| Formula | Space group | Functional | Volume per atom [A^3/atom] |
|---|---|---|---|
| BaInO6SrTa | R3, no. 146 | r²SCAN | 13.9 |
| Zn2GeTe4 | I-4 | r2SCAN+rVV10 | 29.6 |